Simulation summary

- ScIn2Al2GaN6 (space group Cm): r2SCAN0 (remark: doubtful: it includes the strain energy of another functional's geometry) alloy formation enthalpy from the Cm parent compounds ScIn2Ga3N6 and ScIn2Al3N6 -5.727 meV atom⁻¹